PBEsol predicts that gadolinium palladium silicide (GdPd2Si2) (I4/mmm, no. 139) (uniaxial strain ε = -3% along [001]) has an a of 4.167 angstrom, a c-axis length of 9.638 angstrom, a ρ_calc of 8.458 g/cm^3, an average nearest-neighbor distance of 2.529 angstrom, a distance from palladium to the closest atom in its first coordination shell of 2.433 angstrom and a maximum distance from Pd to its first-shell neighbors of 2.433 angstrom.
PBEsol gives D019 Fe3Ga (P63/mmc, no. 194) (uniaxial strain ε = +1% along [0001]) an a of 5.084 angstrom, a c-axis length of 4.154 angstrom, a ρ_calc of 8.475 g/cm^3, an average nearest-neighbor distance of 2.466 angstrom, a distance from iron to the closest atom in its first coordination shell of 2.440 angstrom and a maximum distance from Fe to its first-shell neighbors of 2.644 angstrom.
r2SCAN predicts that L10 AuFe has an a of 2.779 angstrom, a c-axis length of 3.896 angstrom, a ρ_calc of 13.96 g/cm^3, an average nearest-neighbor distance of 2.767 angstrom and a shortest Au–X distance (X any atom) of 2.767 angstrom.
r2SCAN+D3(BJ) predicts that As4O7S (P-1, no. 2) (at p = 3 GPa) has an a of 6.510 angstrom, a cell length b of 7.043 angstrom, a c-axis length of 7.765 angstrom, a ρ_calc of 4.307 g/cm^3, an average nearest-neighbor distance of 1.750 angstrom and a distance from sulfur to the closest atom in its first coordination shell of 2.019 angstrom.